Computed values

Task: estimate the r2SCAN result for an ordered In₀.₅Al₁.₅O₃(010) slab [Pna2₁].
Answer: surface energy γ 1.6 J m-2

Task: estimate the r2SCAN result for a ScHfZrAl(001) slab [Pmmm].
Answer: surface energy γ 1.6 J m-2

In experiments on Na (bcc, Im-3m), the mean surface energy is 0.273 J/m² (polycrystal, ultrasonic measurement).
Task: estimate the r2SCAN result for a Na(221) slab [P4₂/mnm].
Answer: surface energy γ 0.2 J m-2

Q: What does r2SCAN give for the (20-21) surface of Hf2BP [P63/mmc]?
A: The surface energy γ is 2.1 J m-2.

Task: estimate the r²SCAN+rVV10 result for a Hg₂ScIn₃Sn₂S₁₂(100) slab [Imm2].
Answer: surface energy γ 0.6 J m-2

Task: estimate the r2SCAN result for a Hf₂ZrN₄(213) slab [I4̄2d].
Answer: surface energy γ 2.1 J m-2

Q: What does r2SCAN give for a B₅C₆N₅(010) slab [Cc]?
A: The surface energy γ is 3.8 J m-2.

Q: What does r2SCAN give for a MgIr₂Be₂(210) slab [P4/mbm]?
A: The surface energy γ is 1.9 J m-2.